First-principles data

SCAN run on Cu, film with its surfaces parallel to the (0001) planes, ≈13-Å-thick layer finished: work function = 4.83 eV
PBEsol run on CsRbPdCl6 (F-43m) finished: density = 3.558 g/cm³, mean distance to the nearest neighbour = 2.588 Å, lattice constant a = 10.01 Å, mean distance from Rb to its 12 nearest neighbours = 3.545 Å, mean distance from Cs to its 12 nearest neighbours = 3.545 Å
LDA run on ordered Ta0.25Nb0.75Se2 (P3m1, trigonal) (remark: doubtful) finished: density of states within about 0.4 eV of the Fermi level = 0.700 states/eV per atom
PBE run on Nb (Im-3m), neutral N interstitial, 32-atom cell, from the pure elements finished: formation energy = -2.54 eV
LDA run on NbWO4 (Cmmm), (010) surface, 7.0 Å film finished: density of states within about 0.2 eV of the Fermi level = 0.482 states/eV per atom
PBE run on SnGeSiN4 (Pm, monoclinic), neutral vacant N site (site 3 of 8), 28-atom supercell finished: mean outward shift of the defect site's first shell of neighbours = 0.021 Å, largest shift of a host atom = 0.065 Å
PBE run on rutile GeO2(1 0 1) surface, 4.8 Å thick finished: theoretical band gap = 3.57 eV; vs lab value: bulk GeO2 (rutile, P42/mnm): band gap = 4.6 eV
PBE+D3(BJ) run on Ag2CuIn (I-4m2), (100) surface, 4.0 Å film (remark: doubtful) finished: density of states within about 0.2 eV of the Fermi level = 0.330 states/eV per atom